Calculated properties

We ran PBEsol on Na2HgGeS4 [I-42m] and found that its electron effective mass is 0.22 electron masses.
We ran AFQMC on Na2O [R-3m] and found that its cohesive energy is 2.959 eV/atom. In the lab, Na2O (Fm-3m) shows a cohesive energy of 3.03 eV per atom (heats of formation).
When Li2HgGeS2Se2 [Fmm2] is calculated with BEEF-vdW, the electron effective mass is 0.18 electron masses.
When LiSmS2 [R-3m] is calculated with PBEsol, the density of states within about 0.2 eV of the Fermi level is 2.211 states/eV per atom, the mean Fermi velocity is 0.550 10⁵ m/s, the spin polarisation near the Fermi level is 100 %, the shear modulus (Hill average) is 24.56 GPa, the Young's modulus (Hill average) is 62.56 GPa and the elastic constant C11 is 93.43 GPa.
When Np [P4/nmm] is calculated with HSE06, the density of states within about 0.2 eV of the Fermi level is 1.001 states/eV per atom.
We ran PBEsol on Rb4AuI2Cl [P-1] and found that its energy relative to the P2/m order is 7.781 meV/atom.
We ran PBEsol on CdPbSSe [R3m] and found that its hole mass (harmonic mean over directions) is 0.435 m_e, its shear modulus (Hill average) is 25.89 GPa, its Young's modulus (Hill average) is 68.79 GPa, its elastic constant C11 is 99.68 GPa and its elastic constant C12 is 50.03 GPa.
We ran HISS on ReCoIn [I4mm] and found that its magnetic moment is 0.4 μB per atom.
We ran MACE-MPA-0+D3(BJ) (machine-learned potential) on Ca3YNP2 [Immm] and found that its lowest optical phonon at the zone centre (negative if imaginary) is 72.24 cm⁻¹.
We ran HSE06 on Pd3Fe7 [C2/m] (ferromagnetic (010) planes stacked antiferromagnetically) and found that its calculated band gap is 0.0 eV.
When KHgTlCl6 [P312] is calculated with TASK (remark: doubtful), the hole mass (harmonic mean over directions) is 4.315 m_e.
We ran HSE06 on Cs3NaAu2Sb2 [Pm] (remark: doubtful) and found that its hole mass (harmonic mean over directions) is 1.428 m_e.